First-principles data

PBEsol run on Y₂SbTe [P4/mmm], bismuth on the antimony site, 1 in every 8 substituted (remark: doubtful) finished: density of states within about 0.4 eV of the Fermi level = 0.362 states/eV per atom
r2SCAN+SOC run on Pd-Cu-Bi compound Pd₁₄CuBi [Amm2] finished: density of states within about 0.4 eV of the Fermi level = 1.278 states/eV per atom
HSE06 run on Hf-Zr-Ga compound HfZr₂Ga₂ [P4/mbm] (remark: doubtful: a missing or small moment may come from starting with too little spin, or none) finished: density of states within about 0.4 eV of the Fermi level = 0.827 states/eV per atom
r2SCAN+rVV10 run on Ti-Mn-Pt compound TiMn₂Pt [P4/mmm], neutral vacancy on the platinum sublattice, 32-atom simulation cell finished: density of states within about 0.4 eV of the Fermi level = 0.863 states/eV per atom, spin polarisation near the Fermi level = 7.34 %, net spin moment of the cell = 1.549 μB, largest spin moment on one atom = 3.886 μB
r2SCAN+SOC run on Pd-Cu-Ga compound Pd₂Cu₃Ga₈ [Cmmm] finished: density of states within about 0.4 eV of the Fermi level = 0.289 states/eV per atom
optB88-vdW run on Ru-Al compound Ru₂Al₃ [I4/mmm], bismuth on the aluminum site (next to 6 Al and 8 Ru), 1 in every 15 substituted finished: density of states within about 0.4 eV of the Fermi level = 0.250 states/eV per atom
PBEsol run on Sc₆O₅ (scandium oxide) [C2/m], nitrogen on the oxygen site (site 3 of 3), 1 in every 15 substituted finished: density of states within about 0.4 eV of the Fermi level = 0.443 states/eV per atom
WC run on V-Pt-Pd compound VPt₂Pd₆ [Fmmm] finished: density of states within about 0.4 eV of the Fermi level = 1.053 states/eV per atom
PBEsol run on La4SbAs2Te [P2/m], neutral Te vacancy, 32-atom cell finished: density of states within about 0.4 eV of the Fermi level = 0.434 states/eV per atom
r2SCAN run on Pd-Zn compound PdZn₇ [Fm-3m], indium on the zinc site (next to 12 Zn), 1 in every 28 substituted finished: density of states within about 0.4 eV of the Fermi level = 0.268 states/eV per atom
OFR2 run on CaPuO₄ (calcium plutonium oxide) [R-3m] (remark: doubtful) finished: density of states within about 0.4 eV of the Fermi level = 0.552 states/eV per atom, spin polarisation near the Fermi level = 100 %
AM05 run on Rh-Co-Al compound RhCoAl₂ [Fm-3m], ruthenium on the cobalt site, 1 in every 8 substituted finished: density of states within about 0.4 eV of the Fermi level = 0.344 states/eV per atom
r2SCAN+D3(BJ)-ATM+SOC run on Y₃PdAuAgIn₃ [P3], neutral yttrium on the indium site, 27-atom simulation cell finished: density of states within about 0.4 eV of the Fermi level = 0.463 states/eV per atom
r2SCAN run on Ti₂IrSi₂ (titanium iridium silicide) [C2/m], manganese on the iridium site, 1 in every 6 substituted finished: density of states within about 0.4 eV of the Fermi level = 0.600 states/eV per atom
PBEsol run on Ti-Fe-Pd compound Ti₄Fe₃Pd [P4/mmm] finished: density of states within about 0.4 eV of the Fermi level = 0.903 states/eV per atom, spin polarisation near the Fermi level = 14.45 %, largest spin moment on one atom = 0.503 μB
PBEsol run on Ag-In-Sn compound Ag₁₂InSn₃ [P4/mmm], neutral vacancy on the silver sublattice (site 2 of 5), 32-atom simulation cell finished: density of states within about 0.4 eV of the Fermi level = 0.337 states/eV per atom
N12 run on 1T-HfTe₂ [P-3m1] (remark: doubtful) finished: density of states within about 0.4 eV of the Fermi level = 0.272 states/eV per atom
HISS run on Sr₄BiP₂ (strontium bismuth phosphide) [I-42d], europium on the strontium site, 1 in every 16 substituted finished: density of states within about 0.4 eV of the Fermi level = 0.442 states/eV per atom, spin polarisation near the Fermi level = 38.27 %, net spin moment of the cell = 3.625 μB, largest spin moment on one atom = 6.535 μB
AM05 run on Zr-Ni-Al compound Zr₂NiAl₈ [P4/mmm], neutral vacancy on the aluminum sublattice (site 2 of 3), 33-atom simulation cell finished: density of states within about 0.4 eV of the Fermi level = 0.359 states/eV per atom
HSE06 run on FeB-type TiB, lead on the titanium site, 6.25% Pb doping finished: density of states within about 0.4 eV of the Fermi level = 0.311 states/eV per atom
r2SCAN run on D022 NbAl3 [I4/mmm], Cd substituting for Nb, 11.1% Cd finished: density of states within about 0.4 eV of the Fermi level = 0.205 states/eV per atom
BEEF-vdW run on ScZr4In [C2/m], Hf substituting for Sc, 1 in 6 finished: density of states within about 0.4 eV of the Fermi level = 1.205 states/eV per atom
PBEsol run on Ru-Pt-Ni-Al compound Ru₂PtNiAl₄ [R-3m], neutral hydrogen interstitial, 32-atom simulation cell finished: density of states within about 0.4 eV of the Fermi level = 0.384 states/eV per atom
BEEF-vdW run on MnRh₂TeO₈ [P2/m], neutral vacancy on the rhodium sublattice, 24-atom simulation cell finished: density of states within about 0.4 eV of the Fermi level = 0.400 states/eV per atom, spin polarisation near the Fermi level = 28.29 %, net spin moment of the cell = 3.082 μB, largest spin moment on one atom = 2.629 μB